Computed values

Q: What does rev-vdW-DF2 give for NH2 adsorbed on Ru(0001) precovered with 9.8 CH per nm² (1.02 nm² cell)?
A: The minimum adsorbate–surface N–Ru distance is 2.10 Å and the longest N-H bond length in the adsorbate is 1.03 Å.